DFT results

## tavorite-type FeSO₅H
HSE results
computed electronic band gap: 3.88 eV

## AgCuK₂C₄ (P4₂/mnm)
HSE results
computed electronic band gap: 3.29 eV

## NaCsAs₂O₆ (C2)
r²SCAN results
computed electronic band gap: 4.24 eV

## BeLiF₃ (I4₁/a)
r2SCAN0 results
computed electronic band gap: 12.35 eV

## Bi₂CaTe₄ (R3̄m)
HSE results
computed electronic band gap: 0.95 eV

## UNBr (P4/nmm)
HSE results
computed electronic band gap: 1.68 eV

## BPO4 (P2/c)
HSE results
computed electronic band gap: 9.31 eV

## Li2CaSiO4 (I-42m)
r2SCAN+rVV10 results
computed electronic band gap: 6.21 eV

## Be₂C (Fm3̄m)
HSE06+D3 results
computed electronic band gap: 1.94 eV

## TlF₃ (P6₃/m)
HSE results
computed electronic band gap: 3.72 eV

## Ga2ZrBr6 (P21/c)
HSE results
computed electronic band gap: 2.81 eV

## V₅Ba₅O₁₄ (P3̄m1)
r2SCAN+U results
computed electronic band gap: 0.37 eV